Computed values

compound	symmetry	functional	RMS Fermi velocity v_F,rms [10⁵ m/s]	ω_p,a [eV]	b-axis plasma frequency [eV]	Drude plasma frequency for E ∥ c [eV]
Ni3Hf	P63/mmc, no. 194	r²SCAN	3.02	2.17	2.17	2.95
Co3Fe5	Im-3m, no. 229	r²SCAN	8.61	6.13	6.13	6.13